DFT results

| Formula | Case | Functional | Remark | Vacancy-assisted diffusion activation energy measured from the Nb self-diffusion value (difference of migration barriers, less the binding to the vacancy) [eV] |
|---|---|---|---|---|
| Sn substituting for Nb in amorphous Ni₆₀Nb₄₀ | mean across local environments, one per site | RPBE on r2SCAN geometries | the same calculation in r2SCAN missed its lab check; a learned potential made the glass; only 1 site gave a value; sites were chosen for an easy hop of the host's atom | -0.39 |